Calculated properties

Within HISS, a (110) slab of Ta4W4Mo3 [C2/m] (8.9 Å thick film) is found to have a theoretical bandgap energy of 0.00 eV.
Within HSE06, a (100) slab of HgZn4S4Se [Imm2] (7.8 Å thick film) is found to have a theoretical bandgap energy of 2.48 eV.
Within HSE06, the (11-20) surface of Zr6InC [R-3] (12.8 Å film) is found to have a theoretical bandgap energy of 0.00 eV.
Within SCAN, Ru4Ga [I4/m] is found to have a theoretical bandgap energy of 0.00 eV.
Within HSE06, the (11-20) surface of CoPt2Ni [R-3m] (6.7 Å film) is found to have a theoretical bandgap energy of 0.00 eV.
A (11-20) slab of KLiMnCl6 [P312] (6.2 Å thick film) was studied in GGA-PBEsol, where its theoretical bandgap energy equals 0.53 eV.
A (110) slab of Si2CGe [Fmm2] (9.7 Å thick film) was studied in HSE06, where its theoretical bandgap energy equals 0.85 eV.
LaHO2 [P21/m] was studied in GGA-PBEsol, where its theoretical bandgap energy equals 3.84 eV.
A (110) slab of Ti3Mo2Pt [P4/mmm] (8.9 Å thick film) was studied in GGA-PBEsol, where its theoretical bandgap energy equals 0.00 eV.
A (10-10)-cut slab of PrCd2 (with a thickness of about 9 Å) was studied in HSE06, where its theoretical bandgap energy equals 0.00 eV.
Within HSE06, a (11-20) slab of BaGaAl [P-6m2] (17.7 Å thick film) is found to have a theoretical bandgap energy of 0.00 eV.
Within HSEsol, Ir4Pd5 [I4/mmm] is found to have a theoretical bandgap energy of 0.00 eV.
Within HSE06, Mg2ZnO3 [Ama2] is found to have a theoretical bandgap energy of 3.66 eV.
When bulk Zr2Cu (I4/mmm) is measured, the band gap is 0 eV (a metal, no gap). Within GGA-PBEsol, the (110) surface of Zr2Cu [I4/mmm] (11.3 Å film) is found to have a theoretical bandgap energy of 0.00 eV.
A (100) slab of Cs2AgCuBr6 [I4/mmm] (11.1 Å thick film) was studied in SOGGA, where its theoretical bandgap energy equals 0.32 eV.
Within HSE06, ordered Al0.6Ga0.4P [Imm2] is found to have a theoretical bandgap energy of 2.27 eV.